Computed values

When SrSbAs in Pm is calculated with r2SCAN+rVV10, the absorption cross section per particle volume (C_abs/V) for a small sphere immersed in water, 400 to 700 nm is 9.9 μm²/μm³ and the absorption cross section per particle volume (C_abs/V) for a small sphere immersed in water, 700 to 1350 nm is 2.8 μm²/μm³. When tetragonal CaLaIr4Si4 in P4/mmm, No. 123 is calculated with DFT (r2SCAN), the absorption cross section per particle volume (C_abs/V) for a small sphere immersed in water, 400 to 700 nm is 18 μm²/μm³ and the absorption cross section per particle volume (C_abs/V) for a small sphere immersed in water, 700 to 1350 nm is 5.8 μm²/μm³. We ran DFT (r2SCAN) on tetragonal LaRuIrGa2 in I-4m2, No. 119 and found that its absorption cross section per particle volume (C_abs/V) for a small sphere immersed in water, 400 to 700 nm is 17 μm²/μm³ and its absorption cross section per particle volume (C_abs/V) for a small sphere immersed in water, 700 to 1350 nm is 4.8 μm²/μm³. We ran DFT (r2SCAN) on tetragonal Hf2Rh3In in P4/mmm, No. 123 and found that its absorption cross section per particle volume (C_abs/V) for a small sphere immersed in water, 400 to 700 nm is 13 μm²/μm³ and its absorption cross section per particle volume (C_abs/V) for a small sphere immersed in water, 700 to 1350 nm is 7.4 μm²/μm³. When monoclinic Zr6Sb2N in C2/m, No. 12 is calculated with DFT (r2SCAN), the absorption cross section per particle volume (C_abs/V) for a small sphere immersed in water, 400 to 700 nm is 16 μm²/μm³ and the absorption cross section per particle volume (C_abs/V) for a small sphere immersed in water, 700 to 1350 nm is 4.8 μm²/μm³. When LaAuAl4Ge2 in R-3m is calculated with DFT (r2SCAN), the absorption cross section per particle volume (C_abs/V) for a small sphere immersed in water, 400 to 700 nm is 11 μm²/μm³ and the absorption cross section per particle volume (C_abs/V) for a small sphere immersed in water, 700 to 1350 nm is 5.2 μm²/μm³. We ran DFT (r2SCAN) on orthorhombic La3Zn2Ga9 in Immm, No. 71 and found that its absorption cross section per particle volume (C_abs/V) for a small sphere immersed in water, 400 to 700 nm is 11 μm²/μm³ and its absorption cross section per particle volume (C_abs/V) for a small sphere immersed in water, 700 to 1350 nm is 4.0 μm²/μm³. When cubic MgRhPdSn in F-43m, No. 216 is calculated with DFT (r2SCAN), the absorption cross section per particle volume (C_abs/V) for a small sphere immersed in water, 400 to 700 nm is 25 μm²/μm³ and the absorption cross section per particle volume (C_abs/V) for a small sphere immersed in water, 700 to 1350 nm is 9.2 μm²/μm³. We ran DFT (r2SCAN) on rhombohedral BaMg4AgZn2 in R-3m, No. 166 and found that its absorption cross section per particle volume (C_abs/V) for a small sphere immersed in water, 400 to 700 nm is 15 μm²/μm³ and its absorption cross section per particle volume (C_abs/V) for a small sphere immersed in water, 700 to 1350 nm is 4.1 μm²/μm³. We ran DFT (r2SCAN) on tetragonal CaNiBN in P4/nmm, No. 129 and found that its absorption cross section per particle volume (C_abs/V) for a small sphere immersed in water, 400 to 700 nm is 22 μm²/μm³ and its absorption cross section per particle volume (C_abs/V) for a small sphere immersed in water, 700 to 1350 nm is 5.7 μm²/μm³. We ran DFT (r2SCAN) on trigonal CaAg8Bi3 in P3m1, No. 156 and found that its absorption cross section per particle volume (C_abs/V) for a small sphere immersed in water, 400 to 700 nm is 14 μm²/μm³ and its absorption cross section per particle volume (C_abs/V) for a small sphere immersed in water, 700 to 1350 nm is 4.4 μm²/μm³. We ran r2SCAN+rVV10 on trigonal Y2Se in P-3m1, No. 164 and found that its absorption cross section per particle volume (C_abs/V) for a small sphere immersed in water, 400 to 700 nm is 20 μm²/μm³ and its absorption cross section per particle volume (C_abs/V) for a small sphere immersed in water, 700 to 1350 nm is 8.6 μm²/μm³. When orthorhombic Sr2MgRh2 in Immm, No. 71 is calculated with DFT (r2SCAN), the absorption cross section per particle volume (C_abs/V) for a small sphere immersed in water, 400 to 700 nm is 19 μm²/μm³ and the absorption cross section per particle volume (C_abs/V) for a small sphere immersed in water, 700 to 1350 nm is 7.6 μm²/μm³. We ran DFT (r2SCAN) on Sc2Pt9In in P4/mmm and found that its absorption cross section per particle volume (C_abs/V) for a small sphere immersed in water, 400 to 700 nm is 9.1 μm²/μm³ and its absorption cross section per particle volume (C_abs/V) for a small sphere immersed in water, 700 to 1350 nm is 4.5 μm²/μm³. When tetragonal ScAu4 in I4/m, No. 87 is calculated with DFT (r2SCAN), the absorption cross section per particle volume (C_abs/V) for a small sphere immersed in water, 400 to 700 nm is 14 μm²/μm³ and the absorption cross section per particle volume (C_abs/V) for a small sphere immersed in water, 700 to 1350 nm is 3.7 μm²/μm³. When orthorhombic Sc6Ru5Al in Immm, No. 71 is calculated with DFT (r2SCAN), the absorption cross section per particle volume (C_abs/V) for a small sphere immersed in water, 400 to 700 nm is 15 μm²/μm³ and the absorption cross section per particle volume (C_abs/V) for a small sphere immersed in water, 700 to 1350 nm is 6.8 μm²/μm³.